{"compound": "zinc-blende GaAs", "space_group": "F-43m", "system": "Pt on Ga's site, charge 0, spin 3/2, about Td symmetry", "method": "PBEsol on HSE06 geometries", "remark": "the ground state is unsure", "net unpaired spin on all arsenic atoms combined [electrons]": 1.64, "net unpaired spin on all gallium atoms combined [electrons]": 0.56, "net unpaired spin on all platinum atoms combined [electrons]": 0.81}
{"compound": "HfZrO4", "space_group": "Pc", "system": "Al on Zr's site next to W on Hf's site, polar orthorhombic phase, Hf and Zr in alternate (001) planes, charge +2, spin 1/2, about C1 symmetry, nucleus: Hf with 7 O at 2.00 to 2.31 Å, 2.28 Å from the atom with the most spin", "method": "PBEsol on HSE06 geometries", "remark": "the isotropic part lacks core polarization", "Hf-177 isotropic HFCC [MHz]": -9.28, "dipolar ¹⁷⁷Hf hyperfine coupling constant T (A∥ = a_iso + 2T) [MHz]": -0.28}
{"compound": "In(OH)₂(H₂O)-AsH₂ + H₂O₂ reaction in water (In–As bond oxidation, cluster model of InAs)", "system": "no further explicit waters, etchant at 1 mol/L, multistep oxidation", "method": "DLPNO-CCSD(T)/CBS//B3LYP-D4 plus ωB97M-V/SMD solvation", "remark": "this method missed its lab check; includes the metal's uptake of water; the metal may hold too few waters", "relative Gibbs energy of TS4 (In-As bond breaking, 25 °C, separated reactants set to zero) [kJ/mol]": -237.8, "ΔGPC relative to isolated reactants (T = 25 °C) [kJ/mol]": -264.6}
{"compound": "amorphous In-Ga-O with In:Ga = 2:1", "system": "O atom (neighbours Ga at 1.86 Å (which has 3 O), In at 2.06 Å (5 O), In at 2.11 Å (5 O); 2.39 Å from the defect) at an O vacancy (charge 0; the missing O was bonded to 2 In and 1 Ga; nearest metals Ga at 1.6 Å, In at 1.9 Å, In at 2.6 Å, Ga at 3.1 Å and In at 3.6 Å), 1 eV broadening, energy scale calibrated to ZnO's measured peak", "method": "r2SCAN with half a core hole", "remark": "not checked against measurements; a learned potential made the glass", "X-ray absorption cross-section σ at O K-edge peak 1 of 3 [Mb]": 0.79, "peak absorption cross section at the oxygen K edge (2nd peak out of 3) [Mb]": 1.05, "O K-edge NEXAFS cross section at the 3rd of 3 maxima [Mb]": 0.40}
{"compound": "gas-to-solid reaction forming one W(s) from WCl₅(g) and 5/2 H₂O(g), with 5/4 O₂(g) and 5 HCl(g) as by-products", "method": "rev-vdW-DF2", "remark": "this method missed its lab check, putting depositions too far uphill", "ΔE_elec of reaction [eV]": 6.77, "ΔrG at 200 °C, pi = 1 bar for every gas [eV]": 4.67, "ΔrG at 300 °C, pi = 1 bar for every gas [eV]": 4.33, "ΔrG at 400 °C, pi = 1 bar for every gas [eV]": 3.99}
{"compound": "reaction Cu(hfac)* → Cu* + hfac* on Al/Cu-terminated θ-CuAl2(101)", "system": "hfac: hexafluoroacetylacetonate", "method": "harmonic transition-state theory on r2SCAN+rVV10//rev-vdW-DF2", "remark": "the same calculation in rev-vdW-DF2 missed its lab check on barriers; the surface itself rearranges; the saddle has no imaginary mode on a rigid slab; the barrier may be far too high, as the path may not begin at the reactant's lowest pose", "base-10 logarithm of the per-site reverse rate constant in s⁻¹ at 300 °C and unit coverages": 6.0}
{"compound": "HF-modified H-Si(110) (originally one H on each top Si, 3.2 HF/nm² added)", "system": "recoil ejection of SiF3 from the surface, kick along the outward normal to the group SiF3 as a whole, which has 1 Si-Si bond to the surface and whose Si lies 0.97 Å below the highest atom, 1.25 nm² cell at 0 K, one trajectory after a recoil of 5.712 eV", "method": "r2SCAN molecular dynamics", "normal component of the SiF₃ kinetic energy after 14.8 fs [eV]": 5.02, "normal component of the SiF₃ kinetic energy after 31.3 fs [eV]": 3.88, "normal component of the SiF₃ kinetic energy after 49.3 fs [eV]": 2.83, "normal component of the SiF₃ kinetic energy after 70.3 fs [eV]": 1.89, "normal component of the SiF₃ kinetic energy after 97.3 fs [eV]": 1.11, "normal component of the SiF₃ kinetic energy after 133.3 fs [eV]": 0.76}
{"compound": "an O vacancy near the interface of SiO2 on the polar faces of Al0.25Ga0.75N", "system": "1.4 Å into the amorphous SiO2 from interface 1, the metal face, (0001), of Al0.25Ga0.75N against SiO2, total charge 0, reaction: among the atoms of the O vacancy + H2, a step that breaks Al-O, Si-Si and H-H and forms Ga-O, Ga-O, Ga-H, Si-H and Si-H", "method": "r²SCAN", "remark": "one path at one site in one model; a more direct path may be much lower; may include a change elsewhere in the stack; only H's modes are counted; not checked against measurements", "ZPE correction to the forward barrier (H) [eV]": 0.004, "zero-point energy correction to the forward activation energy, with deuterium [eV]": 0.003, "change in reverse barrier height due to zero-point energy, H case [eV]": -0.065, "zero-point correction to the reverse barrier with deuterium [eV]": -0.046, "zero-point energy contribution to ΔE of reaction, with hydrogen [eV]": 0.068, "ZPE(final state) − ZPE(initial state), D isotope [eV]": 0.048}
{"compound": "HfO₂:Y (Pca2₁, 6.25% cation-site substitution, 1.56% of O sites vacant for charge balance)", "system": "clamped to the polar phase's (001) plane at -2% biaxial strain, in its own lowest orientation, one quasi-random Hf30Y2O63 cell", "method": "HSE06 on r2SCAN+rVV10 geometries", "remark": "not checked against measurements", "top of the occupied states relative to that of the polar orthorhombic Pca2_1 film, anion-aligned [eV]": -0.08, "E_CBM − E_CBM(polar Pca21 film), aligned at the anions [eV]": -0.03}
{"compound": "reaction step from NiCl₂* and Si(CH₃)₃* to NiCl* and SiCl(CH₃)₃* on the Ni(111) facet", "method": "RPBE//rev-vdW-DF2", "remark": "this method puts whole depositions too far uphill", "reaction energy at infinite separation of the adsorbed species [eV]": 0.30}
{"compound": "amorphous In-Ga-Zn-O (In:Ga:Zn = 1:4:1)", "system": "O atom (bonded to 2 Ga and 1 Zn; to 1 In, 2 Ga and 1 Zn without the defect; 3.51 Å from the defect) at interstitial H (charge -1; as a hydroxyl; nearest metals Ga at 2.5 Å, Zn at 2.5 Å, Ga at 2.5 Å, Ga at 2.5 Å and Ga at 2.7 Å)", "method": "r²SCAN", "remark": "such values missed their lab check; a learned potential made the glass; metals trap two of the electrons, and in HSE06 such forms are almost never as stable as charge +1; includes a lasting rearrangement of the glass", "¹⁷O quadrupolar coupling constant C_Q [MHz]": 4.63, "quadrupole asymmetry parameter η": 0.47}
{"compound": "Ta", "space_group": "Im3̄m", "system": "hafnium atoms randomly occupying tantalum lattice sites, 3.0 per 100 lattice sites", "method": "GGA-PBEsol", "calculated density [g/cm³]": 17.0, "volumetric strain with respect to the ideal crystal with an equal number of sites (error bar of at least 0.5 percentage points) [%]": 0.5}
{"compound": "hexagonal wurtzite Al₀.₆₇Sc₀.₃₃N(0001) slab between the Ti-terminated (111) surfaces of two TiN electrodes shorted together", "system": "8 cation planes thick, ordered alloy with zigzag chains of the rarer cation, rock-salt TiN strained to fit the film, abrupt single-domain model, polarized from bottom to top, with one added N atom in the top electrode, one per 55 Å², neutral cell", "method": "r2SCAN+rVV10", "remark": "not checked against measurements; the electrode is strained by up to 5.6%", "dNN(N–Ti) for the added N, after relaxation [Å]": 1.90, "distance from the added N to the nearest N (after relaxation) [Å]": 1.30}
{"compound": "pristine (0001) facet of Ru", "system": "ordered monolayer of the phosphonic acid C6H6F9O3P (R-PO(OH)2 → RPO3H* + ½ H2, R = 1H,1H,2H,2H-perfluorohexyl)", "method": "r2SCAN+rVV10 on rev-vdW-DF2 geometries", "remark": "not checked against measurements; a small difference, which magnifies errors", "differential reaction energy per molecule from 2.27 to 2.65 molecules/nm² (negative = favorable) [eV]": -4.1, "differential reaction energy per molecule from 2.65 to 3.17 molecules/nm² (negative = favorable) [eV]": -4.1}
{"compound": "fluorinated wurtzite ZnO(10-10), with 11.9 F per nm²", "system": "C atom (in C2H6Ga; bonded to 3 H and Ga; one of 2 alike) of reacted GaMe3 (split into C2H6Ga (on F and O) and CH3 (on Zn)), coverage 0.75 per nm²", "method": "r2SCAN on r2SCAN+rVV10 geometries", "remark": "the surface is metastable, as it has a lower form; other products may be lower", "ground-state q_Bader(C) [e]": -0.38, "Bader charge on C in the core-hole state, including the charge of the hole [e]": -1.21, "Bader electrons gained by the adsorbate upon core-hole creation (overestimates the charge transfer)": 0.14}
{"compound": "the aqueous cleavage of the Zr-O bond of ZrF3-OZr(OH)3 (a cluster model of ZrO2) by HF with H3O⁺", "system": "3 further explicit waters, etchant at 1 mol/L, its parts already together, a path on which the metal first binds the new group", "method": "r2SCAN-D4/SMD//B3LYP-D4", "remark": "this method missed its lab check; the metal has fewer neighbors than in many solids, so may react far more easily than its film; the metal may hold too few waters; ωB97M-V's barriers on metals are below measured ones; forms with a further bridge, which can be much lower, were left out", "Gibbs free energy of activation ΔG‡ at 25 °C for the greatest climb from the reactants or any previously reached minimum [kJ/mol]": 38.6, "log₁₀(k_TST/s⁻¹) per bond (25 °C, [preassociated etchant] = 1 M)": 6.0}
{"compound": "amorphous In-Ga-Zn oxide (In:Ga:Zn = 2:3:1)", "system": "O atom (bonded to 2 In, 1 Ga and 1 Zn; 2.57 Å from the defect) at interstitial H (charge -1; as H on metal; nearest metals In at 1.8 Å, Zn at 1.9 Å, Ga at 2.3 Å, In at 2.6 Å and In at 3.5 Å)", "method": "HSE06 on r2SCAN geometries", "remark": "such values missed their lab check; a learned potential made the glass; usually not the lowest form at this charge; includes a lasting rearrangement of the glass", "¹⁷O quadrupolar coupling constant C_Q [MHz]": -2.04}
{"compound": "H-terminated (111) face of diamond, one H on every top C atom", "system": "ordered monolayer of the alkyne C20H38 (C-H* + R-C≡CH → C-CH=CHR*, R = octadecyl)", "method": "rev-vdW-DF2", "remark": "this kind of calculation missed its lab check", "packing density with the lowest energy per molecule among 3.65, 4.56 and 5.21 [molecules/nm²]": 5.21}
{"compound": "α-Al₂O₃", "system": "C dopant on an Al site complexed with a La dopant on an Al site, charge -2, spin 1/2, about C1 symmetry, nucleus: Al with 3 O at 1.80 to 1.88 Å and 1 C at 2.11 Å, 2.11 Å from the atom with the most spin", "method": "DD-PBE0 on HSE06 geometries", "quadrupole coupling constant CQ(²⁷Al) [MHz]": 5.82, "Voronoi spin population of the atom [electrons]": 0.016}
{"compound": "the reaction HF* → F* + H* on Al-terminated Ni2Al3(10-11)", "method": "r2SCAN+rVV10//rev-vdW-DF2", "remark": "the same calculation in rev-vdW-DF2 missed its lab check", "ETS − EIS, with the adsorbed reactant as initial state [eV]": 0.05, "transition-state energy referenced to the vapor-phase reactant [eV]": -0.40}
{"compound": "amorphous In-Ga-Zn-O (In:Ga:Zn = 3:2:1)", "system": "Zn atom (with a share of the trapped electrons; neighbours O at 1.91, 1.97 and 2.06 Å; nearest metal Ga at 2.52 Å; 2.91 Å from the defect) at interstitial H (charge -1; as a hydroxyl; nearest metals Ga at 2.4 Å, In at 2.8 Å, Zn at 2.9 Å, Zn at 3.0 Å and Ga at 3.6 Å)", "method": "HSE06 on r2SCAN geometries", "remark": "such values missed their lab check; a learned potential made the glass; it may ionize in a larger cell; metals trap two of the electrons, and in HSE06 such forms are almost never as stable as charge +1; includes a lasting rearrangement of the glass", "zinc-67 quadrupolar coupling C_Q [MHz]": 32.0, "quadrupole asymmetry parameter η": 0.25}
{"compound": "wurtzite ZnO:In with 8.33% cation-site substitution and 4.17% of cation sites vacant for charge compensation", "system": "stress-free, one quasi-random Zn42In4O48 cell", "method": "HSE", "remark": "not checked against measurements", "longitudinal acoustic velocity along c (open circuit) [km s⁻¹]": 5.71}
{"compound": "SiI3OCH(CH3)2 adsorbed on Si/Ti-terminated Ti5Si3(0001)", "method": "RPBE//rev-vdW-DF2", "remark": "the same calculation in rev-vdW-DF2 missed its lab check on binding energies; the program warned about an electronic state; an adsorbate has partly split", "adsorption Gibbs free energy ΔG_ads(T, p) at T = 200 °C and p = 10 Pa, harmonic approximation [eV]": 0.20, "adsorption Gibbs free energy ΔG_ads(T, p) at T = 300 °C and p = 10 Pa, harmonic approximation [eV]": 0.50, "adsorption Gibbs free energy ΔG_ads(T, p) at T = 400 °C and p = 10 Pa, harmonic approximation [eV]": 0.80}
{"compound": "amorphous In-Ga oxide (In:Ga = 1:5)", "system": "Ga atom (with a share of the trapped electrons; neighbours O at 1.94, 1.95, 1.99 and 2.14 Å; nearest metal Ga at 2.44 Å; 1.71 Å from the defect) at an O vacancy with one H 3.0 Å away (charge -1; as H on metal; the missing O was bonded to 3 Ga; the metals nearest to the vacant site are Ga at 1.4 Å, Ga at 1.7 Å, Ga at 2.2 Å, Ga at 3.5 Å and Ga at 3.5 Å)", "method": "LAK on r2SCAN geometries", "remark": "such values missed their lab check; a learned potential made the glass; metals trap two of the electrons, and in HSE06 such forms are almost never as stable as charge +1; includes a lasting rearrangement of the glass", "NQCC C_Q for Ga-71 [MHz]": -24.0, "quadrupole asymmetry parameter η": 0.79}
{"compound": "a-HfO₂ with 6.7 F/nm²", "system": "ligand transfer F* + CCl4 → Cl* + CFCl3, which hands Cl to a top Hf atom (originally bonded to 5 F and 1 O), 1.19 nm² cell", "method": "r2SCAN+rVV10", "remark": "this method missed its lab check on barriers; its electronic state is in doubt; one patch of a glass that a learned potential made; the barrier may be largely the molecule's release from another site; the saddle may be that of another motion; the surface is metastable, as it has a lower form", "activation barrier relative to the adsorbed state [eV]": 1.38, "apparent activation barrier relative to the separated reactants [eV]": 0.59, "transition-state energy relative to the adsorbed products [eV]": 1.37, "overall barrier including desorption (largest rise from any state to a later one) [eV]": 1.38}
{"compound": "elementary step SiHCl₃* → SiHCl₂* + Cl* on the Si-terminated (110) surface of Mo₃Si at a preadsorbed Si coverage of 8.9 nm⁻²", "system": "1.35 nm² cell", "method": "r2SCAN+rVV10//rev-vdW-DF2", "remark": "not checked against measurements", "reaction energy at infinite separation of the adsorbed species [eV]": -1.04}
{"compound": "dissociation step Si₂H₆(ad) → 2 SiH₃(ad) on Ir(111) initially covered with 3.1 × 10¹⁴ acac per cm²", "system": "1.61 nm² cell, acac: acetylacetonate", "method": "harmonic transition-state theory on rev-vdW-DF2", "remark": "this method missed its lab check on clean surfaces' barriers; a bond is so stretched that an adsorbate may be little more than its pieces; the layer rearranges into a higher form than its reference, and a lower one may exist; the layer has a lower arrangement that the search missed; the search may have missed a lower arrangement of the layer; the path may rise further; only an estimate, as no saddle converged", "base-10 logarithm of the per-site reverse rate constant in s⁻¹ at 300 °C and unit coverages": -18.7}
{"compound": "substitutional Sb at the Si dangling-bond site (three N neighbours) near the interface between Si₃N₄ and the polar faces of Al₀.₂₅Ga₀.₇₅N", "system": "5.1 Å into the amorphous Si3N4 from interface 2, the N face, (000-1), of Al0.25Ga0.75N against Si3N4", "method": "HSE", "remark": "one site in one model; shallow levels aren't counted; its depth differs with its charge", "lowest-energy charge state with the Fermi level at the Al₀.₂₅Ga₀.₇₅N valence band edge [e]": 2, "stable charge state for the Fermi level at the Al₀.₂₅Ga₀.₇₅N conduction band minimum [e]": -2}
{"compound": "excess Cd atom in non-crystalline Si₃N₄", "system": "charge 0, mean over cells' lowest sites", "method": "r²SCAN", "remark": "a learned potential made the glass; the guest binds to a flaw of the glass in some cells", "net Bader charge of Cd [e]": 0.91, "N↑ − N↓ [Bohr magnetons]": 0.0}
{"compound": "zircon-type ZrSiO₄", "system": "Zr vacancy, net spin 2 μB at charge +2 and 1 μB at charge +1", "method": "HISS", "remark": "such values missed their lab check", "relaxation energy in charge state +2, from the equilibrium geometry of charge state +1 [eV]": 1.48, "mean number of phonons emitted (Huang–Rhys factor) on relaxing in charge state +2 from the charge +1 geometry": 33, "effective phonon energy ħΩ in charge state +2, along the +2/+1 configuration coordinate [meV]": 40, "relaxation energy in charge state +1, from the equilibrium geometry of charge state +2 [eV]": 1.60, "mean number of phonons emitted (Huang–Rhys factor) on relaxing in charge state +1 from the charge +2 geometry": 32, "effective phonon energy ħΩ in charge state +1, along the +2/+1 configuration coordinate [meV]": 46}
{"compound": "amorphous GeS2", "system": "one H2O molecule, at one cell's bottleneck, centred 1.6 Å from the nearest atom of the undisturbed glass, closest contact H to S 2.27 Å", "method": "rev-vdW-DF2 on r2SCAN+rVV10 geometries", "remark": "not checked against measurements; a learned potential made the glass; a lower path may be missing", "gas permeation barrier, taken as the maximum insertion energy along the easiest path through the glass with respect to the free gas [eV]": 0.08, "diffusion barrier (highest point on the lowest-barrier path through the glass, relative to the lowest-energy site) [eV]": 0.77}
{"compound": "NH2 adsorbed on α-cristobalite SiO2(101) with 4.9 NH2 per nm²", "system": "coverage 0.61 per nm², intact", "method": "r2SCAN+rVV10", "remark": "not checked against measurements; the surface is metastable, as it has a lower form", "adsorption energy (negative if bound) [eV]": -0.43}